GGA-PBEsol predicts that Pt6GeGaSi (P-6) (remark: doubtful: the cell and its end members may not have kept one structure) has an energy of mixing from Pt6GeSi2 and Pt6GeGa2 in the P-6 structure of -15.89 meV/atom.